DFT results

Within r²SCAN+U and HSE06, NiS$_{3}$O$_{9}$ (Cc, no. 9) (remark: signs depend on the cell's orientation) is found to have a piezoelectric charge coefficient d11 of 5.4 pC/N, a piezoelectric charge coefficient d12 of -0.9 pC/N, a piezoelectric charge coefficient d13 of -2.8 pC/N, a piezoelectric charge coefficient d15 of 3.1 pC/N, a piezoelectric charge coefficient d24 of -2.6 pC/N and a piezoelectric charge coefficient d26 of 2.7 pC/N.

lithium tantalum niobium oxide (Li$_{2}$TaNbO$_{6}$) (P4mm, no. 99) was studied in DFT (r2SCAN), where its percentage change in lattice constant a for a volume change of 1% equals 0.22 and its % change in c per 1% change in cell volume equals 0.55.